Calculated properties

Q: What does GGA-PBEsol give for a 2D sheet of tin monoxide (SnO) (+3% uniaxial strain along the shortest lattice vector)?
A: The calculated band-gap energy is 2.92 eV.

Q: What does HSE give for ordered Mg₀.₅Cd₀.₅PbO₃ (space group R3)?
A: The calculated Eg^dir is 1.587 eV.